Simulation summary

| Compound | Space group | Case | Theory | Energy relative to the unstrained cell [meV/atom] | Mean in-plane stress, positive in tension [GPa] |
|---|---|---|---|---|---|
| delafossite LaCuO2 | R-3m | +2.4% biaxial strain in the (0001) plane | SCAN+rVV10 | 10.30 | 3.784 |